Computed values

Q: What does r²SCAN give for a neutral N vacancy in NaRu2GeN in Cmcm (N-rich)?
A: The formation enthalpy is 2.2 eV.

Task: estimate the r²SCAN result for the (201) surface of Y3GeN2 in C2/m.
Answer: electron work function 2.3 eV

Q: What does r²SCAN give for hexagonal Sc<sub>4</sub>InN<sub>3</sub> in P6<sub>3</sub>/mmc?
A: The rigidity modulus is 105 GPa and the Young's modulus E is 253 GPa.

Q: What does r2SCAN+rVV10 give for orthorhombic Dy<sub>2</sub>(CN<sub>2</sub>)NCl in Cmmm?
A: The crystal elongation from the Wulff construction is 1.19, the degree of flatness of the equilibrium particle shape is 1.28, the largest {hkl} Wulff area fraction is 48 %, the mean surface energy of the equilibrium morphology is 1.06 J/m^2, the 5 nm particle formation energy is -1.525 eV per atom and the sphericity Ψ of the equilibrium particle shape is 0.88.

Task: estimate the r²SCAN result for ThCr2Si2-type BaNi<sub>2</sub>As<sub>2</sub>(103).
Answer: F adsorption energy (r2SCAN) -1.712 eV

Q: What does r²SCAN give for Hf3CN2 in Immm?
A: The compression modulus is 269 GPa.

Task: estimate the r²SCAN result for hexagonal WRu<sub>5</sub>(10-13) in P-62m.
Answer: electron work function 4.4 eV

Q: What does r²SCAN give for tetragonal NaLiBi<sub>2</sub> in P4/mmm?
A: The net spin moment is 0.0 Bohr magnetons per atom.